Crystal, Space group, Case, Method, DOS near EF (about ±0.4 eV) [states/eV per atom]
BiCaBa2O6, "R-3, rhombohedral", -, vdW-DF2, 0.899
Hf3C2N, "P-3m1, trigonal", "neutral N-on-C antisite defect (N_C), 54-site supercell", DFT (PBEsol), 0.174
Ga3Rh4Hf, "P4/mmm, tetragonal", "Zn substitutional on Ga (Zn_Ga) (site 2 of 3), 1/12 substitution", r2SCAN meta-GGA, 0.326
Zr4Sn, Imma, "Y substituting for Zr (11-fold site), 12.5% Y", LDA (VWN), 1.184
PtZrGe, "P6_3mc, hexagonal", "Sn substitutional on Ge (Sn_Ge), 1/12 substitution", r2SCAN+SOC, 0.241
Ti2PSb, P63/mmc, "Ge substituting for Sb, 1 in 8", MVS, 0.469
Pd2BaP4, "I4/mmm, tetragonal", -, HSE06 hybrid DFT, 0.171
Sn2S3Te, P3m1, "Br substituting for S (site 3 of 6), 1 in 18", rVV10, 0.400